First-principles data

## gaseous TeH(NHtBu)⁻, doublet, in loosely held pieces, anion of: (tert-butylamido)hydridotellurium
ωB97X-D3(BJ) results
shortest Te–H interatomic distance: 1.662 angstrom
Te–N distance: 3.984 angstrom